DFT results

[DFT (LDA)] orthorhombic Al11NiTa4 [#21], under biaxial strain of -1% in the (001) plane: average DOS within approximately ±0.4 eV of the Fermi level = 0.377 states/eV per atom, energy relative to the unstrained structure = 3.621 meV per atom, average in-plane stress (σ_xx + σ_yy)/2 (tensile > 0) = -3.865 GPa
[DFT-r2SCAN] Ni7Al2Ge2 [P-6m2]: average DOS within approximately ±0.4 eV of the Fermi level = 0.492 states/eV per atom
[DFT-PBEsol] tetragonal ErCsSe4 [#125], +1.6% uniaxial deformation along [001], cell otherwise fixed (remark: not the ground state): average DOS within approximately ±0.4 eV of the Fermi level = 0.887 states/eV per atom, spin polarization around the Fermi energy = -80.26 %, max. atomic spin moment m_s = 2.632 μB, energy relative to the unstrained structure = 1.467 meV per atom, uniaxial stress σ (positive in tension) = 0.947 GPa
[r²SCAN+SOC] trigonal Sn3PdAu2 [#164]: average DOS within approximately ±0.4 eV of the Fermi level = 0.361 states/eV per atom
[DFT (LDA)] LuBa2Cu3O6 [P4/mmm], +2% biaxial strain in the (110) plane: average DOS within approximately ±0.4 eV of the Fermi level = 0.414 states/eV per atom
[r²SCAN+rVV10] MgAgN [Pnma], +1.6% uniaxial strain along [100]: average DOS within approximately ±0.4 eV of the Fermi level = 0.147 states/eV per atom
[r²SCAN+rVV10] monoclinic Nb4TaZrN6 [#12], pressure: 7.5 GPa: average DOS within approximately ±0.4 eV of the Fermi level = 0.286 states/eV per atom
[DFT-PBEsol] monoclinic MoNbN2 [#8], under biaxial strain of +2% in the (001) plane: average DOS within approximately ±0.4 eV of the Fermi level = 0.390 states/eV per atom, energy relative to the unstrained structure = 17.56 meV per atom, average in-plane stress (σ_xx + σ_yy)/2 (tensile > 0) = 13.88 GPa